dinickel orthosilicate spinel, Fe atom occupying a Ni lattice site, 1 in every 8 substituted by BEEF-vdW → calculated energy gap between occupied and unoccupied states 0.000 eV
TaVFe₄ in F4̄3m, cubic, Ru atom occupying a Fe lattice site, 1 in every 16 substituted by PBEsol (remark: doubtful) → substitution energy 0.40 eV
Ag₉Ga₂Sn in P4/mmm, tetragonal, Pd atom occupying an Ag lattice site (site 2 of 4), 1 in every 18 substituted by TM (remark: doubtful: the cell isn't fully relaxed) → DOS within ~0.4 eV of E_F 0.338 states/eV per atom
GeCu₂O₄ in C2/c, monoclinic, Cr atom occupying a Ge lattice site, 1 in every 4 substituted by LDA → M_tot per cell 0.007 μB, maximum site-projected spin moment 0.276 μB